Calculations on interstitial H in amorphous In-Zn-O with an In/Zn atomic ratio of 1/2 (independent structural model 7 with 156 atoms) with r2SCAN + transition-state theory (remark: a learned potential made the glass; the activation energy is too high, to judge by measurements; a lower path may be missing) yield a log D (base 10, D in cm²/s) for the +1 charge state at 100 °C of -17.2, a log D (base 10, D in cm²/s) for the +1 charge state at 200 °C of -13.8, a log D (base 10, D in cm²/s) for the +1 charge state at 300 °C of -11.6 and a log D (base 10, D in cm²/s) for the +1 charge state at 400 °C of -10.0.
With r2SCAN+rVV10, we obtain for a surface Ru atom (bonded to 9 Ru, and to C of the adsorbate; 1.1 Å below the adsorbate-free surface's top heavy atom) beside reacted Cr(CO)6 (split into C5CrO5 (on Ru) and CO (on Ru)) on Ru(0001) with a quarter monolayer of atomic oxygen adsorbed at hcp hollows in a (2×2) arrangement (adsorbate coverage of 0.99 per nm²) (remark: other products may be lower) a d_min(Ru–Ru) of 2.65 Å, a maximum Ru–Ru bond length of 2.71 Å and a ruthenium–carbon bond distance to the adsorbate of 1.89 Å.
With transition-state theory on optB88-vdW//r2SCAN+rVV10, we obtain for tetrakis(dimethylamido)hafnium adsorbed on a full inhibitor layer of C6H6 (bound by C6H6 → C6H5* + ½ H2; 2.7 per nm²), less one molecule per cell, on W(110) (clean surface) (cell footprint 1.48 nm², gas pressure set to 10 Pa) (remark: not checked against measurements; with estimated vibrations) a log10 θ_mol,eq (fractional, non-reactive) at 250 °C of -8.3.
With ωB97M-V//ωB97X-D3(BJ), we obtain for gaseous La(OH)2 (name: dihydroxolanthanum) a La 6s character of the orbital vacated on vertical ionization of 70 %, a La 5d character of the orbital vacated on vertical ionization of 20 %, a contribution from outside the free atoms' occupied shells to the orbital emptied by vertical ionisation of 11 % and a r_rms of the orbital vacated on vertical ionisation of 2.4 Å.
With r2SCAN meta-GGA, we obtain for a Zn atom (bonded to 4 O at 1.92 to 2.12 Å) in amorphous Ga-Zn oxide (Ga:Zn = 1:1) (defect-free, quenched sample 2) (remark: such values missed their lab check; a learned potential made the glass; the sign means little, as η is near 1) a QCC C_Q for Zn-67 of -23.2 MHz and an EFG asymmetry parameter η of 0.90.
With r2SCAN+rVV10, we obtain for an F atom (bonded to Si of the surface; one of 2 alike) of reacted XeF2 (split into Xe (with no bond to the surface) and 2 × F (on Si)) on clean Si(100)-p(2×2) with buckled dimers (adsorbate coverage of 0.85 per nm²) (remark: other products may be lower) a length of the F-Si bond to the substrate of 1.61 Å and a vertical position with respect to the top non-H surface atom prior to adsorption of 1.2 Å.
Calculations on [Cu(C3H6NO2)(H2O)] (solvent: water) (linear, singlet, ligand bound by 1 amine N; ligand, in any protonation state: β-alaninate) with B3LYP-D4/C-PCM with 12 explicit outer waters yield an average Cu–N(amine) bond length of 1.925 Å, a mean Cu–O(water) bond distance of 1.918 Å, a number of hydrogen bonds donated to outer-sphere water molecules of 4 and a number of H-bonds accepted from outer-shell waters of 4.
With r2SCAN+rVV10, we obtain for a shorted MIM capacitor with a wurtzite Al0.67Sc0.33N(0001) dielectric and Mo(110) electrodes (8 cation planes thick, ordered alloy with zigzag chains of the rarer cation, bcc Mo strained to fit the film, abrupt single-domain model, planes counted from the interface that the polarization points away from) (remark: not checked against measurements) a plane-resolved DOS at E = E_F in cation plane no. 1 of 0.042 per eV per cation, a plane-resolved DOS at E = E_F in cation plane no. 2 of 0.0045 per eV per cation, a plane-resolved DOS at E = E_F in cation plane no. 3 of 0.00059 per eV per cation, a plane-resolved DOS at E = E_F in cation plane no. 4 of 0.00010 per eV per cation, a plane-resolved DOS at E = E_F in cation plane no. 5 of 0.00027 per eV per cation and a plane-resolved DOS at E = E_F in cation plane no. 6 of 0.0013 per eV per cation.
With r2SCAN with spin–orbit coupling, we obtain for Ta3AlC2 MAX phase (remark: not checked against measurements) a specific Sharvin conductance, (0001) plane of 0.0585 ×10¹⁵ S/m², a specific Sharvin conductance, (10-10) plane of 0.0659 ×10¹⁵ S/m², a specific Sharvin conductance, (11-20) plane of 0.0660 ×10¹⁵ S/m², a specific Sharvin conductance, (10-11) plane of 0.0658 ×10¹⁵ S/m² and an average Sharvin conductance per unit area over all plane orientations of 0.0640 ×10¹⁵ S/m².
With PBEsol + transition-state theory with r2SCAN vibrations, we obtain for the Zr_i defect in hexagonal Al3 Zr4 (space group P6/mmm) (remark: the same calculation in r2SCAN missed its lab check on diffusion in compounds; its lowest form is Zr on Al's site plus Al interstitial; a lower path may exist) a log10 of the defect diffusivity in the basal plane in cm²/s at 300 °C of -6.4.
Calculations on the gas-phase dissociative electron attachment e⁻ + MeCHO → CH3CO + H⁻ (parent molecule: acetaldehyde) with CCSD(T)//ωB97X-D3(BJ) (remark: not checked against measurements) yield a 0 K thermochemical threshold energy of 3.05 eV.
With r2SCAN+rVV10, we obtain for a (001) superlattice of rutile TiO2 and SnO2 (3 and 1 cation planes in turn, stress-free, space group Imma) (remark: not checked against measurements) a calculated E_gap of 2.28 eV.
Calculations on hexagonal Nb3 Pb1 S6 (space group P6_3/mcm) (r2SCAN lattice parameters and atomic positions) with HSE06 + Boltzmann transport with a constant mean free path (remark: the same calculation in r2SCAN missed its lab check; so anisotropic that a polycrystal's value can lie far from the mean; numerically unsure, as it hardly conducts in one direction) yield an apparent Hall density at T = 295 K based on the magnitude of the average R_H of 0.551 ×10²² cm⁻³.
With harmonic transition-state theory on r2SCAN+rVV10//rev-vdW-DF2, we obtain for the reaction Mo((CH3)3CN)2(N(CH3)2)2* → Mo((CH3)3CN)2(CH3NCH2)(N(CH3)2)* + H* on Mo(110) precovered with 1.1 (CH3)3CN per nm² (surface cell area 1.75 nm²) (remark: the same calculation in rev-vdW-DF2 missed its lab check on clean surfaces' barriers; may be too fast, as any rise to the separated fragments isn't counted) a log10 of the probability of reaction per impinging gas molecule at 300 °C, provided the layer does not block it of 0.0.
Calculations on the reaction NiCp(NO)* → Ni(NO)* + (Cp)* on Al/Ni-terminated NiAl(110) with harmonic transition-state theory on RPBE//rev-vdW-DF2 yield a log10(k_f/s⁻¹) at 200 °C of -7.5, a log10(k_f/s⁻¹) at 300 °C of -4.0, a log10(k_f/s⁻¹) at 400 °C of -1.5, a log10 of the backward rate constant in site⁻¹ s⁻¹ at 300 °C and unit coverages of 3.2 and a log10 of the reactive sticking coefficient at 300 °C of -16.9.
With PBE0-D3(BJ)//ωB97X-D3(BJ), we obtain for IrCl2⁻ formation by electron attachment to gas-phase IrFCl2 with loss of a neutral fluorine atom (remark: not checked against measurements) a 0 K thermochemical threshold energy of 0.27 eV.
With r2SCAN meta-GGA, we obtain for interstitial H in a non-crystalline In-Ga-Zn mixed oxide (In:Ga:Zn = 1:1:2 by moles of metal) (independent structural model 7 with 162 atoms) (remark: a learned potential made the glass; not checked against measurements) a mean ΔE over all O sites (reference: most stable form found), charge +1 of 0.85 eV and a standard deviation of the energy distribution over all O sites, +1 charge state of 0.38 eV.
With r2SCAN+rVV10, we obtain for HfO2 with molybdenum on 6.25% of its cation sites and charge-compensating vacancies on 3.12% of its cation sites, in the polar orthorhombic Pca2_1 phase (cell and ions relaxed to zero stress, single Hf29Mo2O64 SQS cell, single-domain state, 1 along the long axis, 3 along P measured from the fluorite phase) a clamped-ion piezoelectric constant e33 of 0.58 C m⁻², an e33, ionic part of -2.23 C m⁻² and an elastic constant C33 without internal-strain relaxation of 444 GPa.
Calculations on a neutral C atom on As's site in clean GaAs(001)-c(4×4)α surface (1.28 nm² surface cell) with RPBE//r2SCAN+rVV10 (remark: r2SCAN+rVV10 missed its lab check; may include the trapping of the dopant's carrier) yield a segregation energy from the eighth atomic layer to the top atomic layer (negative if favourable) of 0.52 eV, a segregation energy from the eighth atomic layer to the second atomic layer (a fourfold site) (negative if favourable) of -0.15 eV, a segregation energy from the eighth atomic layer to the second atomic layer (a fourfold site next to two anions) (negative if favourable) of 0.30 eV, a segregation energy from the eighth atomic layer to the second atomic layer (a threefold site) (negative if favourable) of 0.56 eV, a segregation energy from the eighth atomic layer to the second atomic layer (a threefold site next to one anion) (negative if favourable) of 0.32 eV and a segregation energy from the eighth atomic layer to the fourth atomic layer (negative if favourable) of -0.29 eV.
Calculations on a Zn atom (bonded to 4 O; 2.62 Å from the defect) at interstitial H (charge +1; as a hydroxyl; nearest metals Zn at 2.5 Å, Zn at 2.5 Å, Zn at 2.6 Å, Zn at 2.6 Å and Zn at 2.6 Å) in indium zinc oxide (amorphous, 1 In per 3 Zn) with HSE06 on r2SCAN geometries (remark: such values missed their lab check; a learned potential made the glass; includes a lasting rearrangement of the glass) yield a QCC C_Q for Zn-67 of 15.6 MHz.
With r2SCAN meta-GGA, we obtain for an additional rhodium atom in the amorphous Ni55W45 matrix (relaxation started from the biggest holes in the network, averaged over sites) (remark: a learned potential made the glass) an atoms-in-molecules (AIM) charge on Rh in its relaxed site of -0.62 e, a volume assigned to rhodium at rest by Bader partitioning of the charge density of 15.6 Å³, a local moment on the Rh atom at its resting site of 0.0 Bohr magnetons and a minimum interatomic distance to Rh at its resting site of 2.48 Å.
Calculations on rhombohedral Pt1 Te1 (space group R-3m) (r2SCAN lattice parameters and atomic positions) with LAK + Boltzmann transport with a constant relaxation time (remark: the same calculation in r2SCAN missed its lab check on Hall coefficients for a constant mean free path; without dispersion, so weakly bound layers or chains may lie too far apart) yield an ordinary R_H (B ∥ a, B → 0, 295 K) of 1.63 ×10⁻¹⁰ m³/C, an ordinary Hall coefficient R_0 in the low-field limit (T = 295 K, H ∥ c, negative for electrons) of 1.96 ×10⁻¹⁰ m³/C and a directional mean of the ordinary Hall coefficient for ω_cτ ≪ 1 at 295 K (R_H < 0 for electrons) of 1.74 ×10⁻¹⁰ m³/C.
Calculations on a C atom (in C4H10Al; bonded to 3 H and C; one of 2 alike) of reacted AlEt3 (split into C4H10Al (on Ge) and C2H5 (on Si)) on clean, dimerized Si0.5Ge0.5(100) with p(2x2) dimer buckling (adsorbate coverage of 0.82 per nm²) with r2SCAN+rVV10 (remark: one random arrangement of the alloy; other products may be lower) yield a shortest C-H bond distance of 1.09 Å, a length of the longest carbon–hydrogen bond of 1.10 Å, a d(C–C) of 1.53 Å and a vertical position with respect to the top non-H surface atom prior to adsorption of 1.7 Å.
With DLPNO-CCSD(T)/CBS//B3LYP-D4 plus ωB97M-V/SMD solvation, we obtain for the aqueous reaction HF + H4O4Si2 (SMILES O[Si]1(O)O[SiH2]O1) → SiF(OH)2(OSiH2OH) (undissociated solutes at 1 mol L⁻¹ in pure water, no explicit solvent molecules) (remark: checked against only a few measurements; the continuum hydrates HF too weakly) a change in Gibbs energy on reaction at 25 °C of -118.9 kJ/mol.
With RPBE on r2SCAN+rVV10 geometries, we obtain for an isolated Na atom on suspended defect-free single-layer h-BN, strained 2% biaxially in tension (remark: the same calculation in r2SCAN+rVV10 missed its lab check) an E_bind at the most favourable binding site, free-atom reference, positive when bound of -0.02 eV and an E_TS − E_free atom for penetration through the sheet of 9.10 eV.
Calculations on hydrolysis of the Ge–Si bond in the SiGe cluster model GeH(GeH3)(SiH3)-SiH3 by H2O in aqueous solution (in neat water with 3 additional explicit waters, direct route without adduct formation) with LC-ωPBE-D3(BJ)/SMD//B3LYP-D4 (remark: this method missed its lab check; in ωB97M-V/SMD it lies below a neighboring minimum, so is no barrier from that side) yield a G(TS2, 2 H transfers) − G(separated reactants) at 25 °C of 197.6 kJ/mol.
Calculations on a free-standing (100) film of 8 cation layers cut from rock salt (Fm-3m) MgO (2×2 cell, with 1 × (O replaced by 2 Cl) on each face per 35 Å² cell) with r2SCAN+rVV10 (remark: not checked against measurements; the k-mesh can miss a band edge) yield an electron affinity measured from the bulk E_C to the mean of the two surface vacuum levels of 2.87 eV.
With r2SCAN molecular dynamics, we obtain for one impact of a neutral 4 eV Xe atom on bare Pt(111) (incident at 45° from the normal, on a line that passes 0.88 Å from Pt at the top and 1.29 Å from Pt at the top, slab at 0 K, depths below the host's highest atom, negative above it) (remark: one trajectory, not a mean) a rise in potential energy 1.3 fs into the simulation of -0.07 eV, a rise in potential energy 27.2 fs into the simulation of -0.10 eV, a rise in potential energy 53.6 fs into the simulation of -0.11 eV, a rise in potential energy 80.2 fs into the simulation of 0.02 eV, a rise in potential energy 107.6 fs into the simulation of 0.49 eV and a rise in potential energy 137.2 fs into the simulation of 1.49 eV.
Calculations on an ordered monolayer of the phosphonic acid C4H11O3P (R-PO(OH)2 → RPO3H* + H*, R = butyl, H* on a surface anion) on adsorbate-free α-Al2O3(0001) with rev-vdW-DF2 (remark: this kind of calculation missed its lab check; at one density or more, protons moved, so the layer isn't quite the equation's product; at one density or more, includes a rearrangement of the surface) yield a SAM packing density with the lowest energy per adsorbate (2.56 vs 3.41 vs 5.11) of 2.56 molecules/nm².
With r2SCAN+rVV10, we obtain for Ti grown pseudomorphically on Nb(100) a biaxial misfit strain relative to bcc (100) at equal atomic volume (tensile positive) of 1.3 %.
Calculations on a surface Cl atom (bonded to 2 Ga; 0.3 Å below the surface's top heavy atom; one of 3 alike) of (0001)-oriented GaN with three-quarters of a monolayer of chlorine atoms, referenced to the topmost gallium layer with r2SCAN on r2SCAN+rVV10 geometries (remark: the slab has an unscreened polarization field) yield a ground-state QTAIM charge of Cl of -0.58 e and a final-state partial charge on Cl from Bader analysis, including the charge of the core hole of 0.04 e.
With HSE06 on r2SCAN geometries, we obtain for an O atom (bonded to 3 In and 1 Ga; 2.75 Å from the defect) at interstitial H (charge -1; as H on metal; nearest metals In at 1.9 Å, In at 2.0 Å, Ga at 2.6 Å, Ga at 3.1 Å and In at 3.1 Å) in amorphous indium gallium zinc oxide with an atomic ratio of In:Ga:Zn = 2:2:1 (remark: such values missed their lab check; a learned potential made the glass; usually not the lowest form at this charge; the sign means little, as η is near 1) a ¹⁷O QCC (C_Q) of -2.74 MHz.